crystal & symmetry & case & functional & remark & calculated bandgap energy [eV] & observed \\
\hline
NaCaCO3F & P-6m2 & - & HSE06 & - & 5.64 & - \\
chalcopyrite CuAlSe$_{2}$ & I$\bar{4}$2d & - & HSE06 & - & 2.30 & band gap 2.67 eV (chalcopyrite) \\
ScNiAl2 & Cmcm & - & HSE06 & - & 0.00 & - \\
SnGeSi & P$\bar{3}$m1 & +1.8% shear strain between [11-20] and [1-100] & vdW-DF3-opt2 & - & 0.00 & - \\
Rb3LuBr4Cl2 & P-1 & - & HISS & - & 6.18 & - \\
SiGeCl4 & Pmn21 & +2% biaxial strain in the (100) plane & r2SCAN & - & 2.24 & - \\
Mg2ZnO3 & I4/mmm & at 8 GPa & SCAN+rVV10 & - & 3.34 & - \\
MgSO$_{4}$ & I$\bar{4}$ & -1% uniaxial strain along [001] & mBJ & - & 10.30 & - \\
Zr$_{3}$PbO$_{8}$ (zirconium lead oxide) & I$\bar{4}$2m & - & HISS+SOC & - & 4.31 & - \\
GeSiN$_{2}$O & Cc & on the lattice of TiSiN2O & LDA+U & - & 2.90 & - \\
B1 MgSe & - & -3% biaxial strain in the (001) plane & GW (G0W0 from LDA) & - & 2.63 & unstrained MgSe (zinc blende, F-43m): band gap 4.05 eV (300 K) \\
Zr2S3Se & P3m1 & - & optB86b-vdW & - & 0.00 & - \\
Ti$_{3}$C$_{2}$Ge & P6$_{3}$/mmc & +1.6% biaxial strain in the (0001) plane, other dimensions held & HISS+SOC & - & 0.00 & unstrained Ti3C2Ge (MAX phase, P63/mmc): band gap 0 eV (a metal, no gap) \\
PbSnSe$_{2}$ (lead tin selenide) & P4/mmm & -0.8% biaxial strain in the (001) plane & PBEsol & - & 0.00 & - \\
Sr$_{2}$HfS$_{4}$ (strontium hafnium sulfide) & I4/mmm & - & PBEsol & - & 0.42 & - \\
CsScS$_{2}$ (cesium scandium sulfide) & P6$_{3}$/mmc & at 3 GPa & r2SCAN & - & 1.96 & - \\
intermetallic Ru$_{2}$Cu & I4/mmm & - & HSE06 & - & 0.00 & - \\
Si$_{2}$S & Cmcm & at 2 GPa & HSE06 & - & 0.54 & - \\
AsSeCl & P3m1 & - & PBEsol+D3+SOC & - & 0.92 & - \\
TiSiO$_{4}$ & I4$_{1}$/amd & - & HSE06 & - & 4.41 & - \\
YSi$_{2}$ (yttrium silicide) & I4/mmm & - & HSE03 & - & 0.00 & YSi2 (phase not stated): band gap 0 eV (metallic, no gap) \\
ScGaN2 & Pmc21 & on the lattice of ScAlN2 & HSE06 & - & 2.75 & - \\
BaPtTe6 & P-1 & - & PBEsol & doubtful: this method may have relaxed the cell to another structure than the given one & 0.00 & - \\
Li5AgCu4 & Cmmm & -2.25% uniaxial strain along [100] & mBEEF & - & 0.00 & - \\